crystal, symmetry, theory, computed band gap [eV]
YFeC2, "Amm2, orthorhombic", r2SCAN meta-GGA, 0.00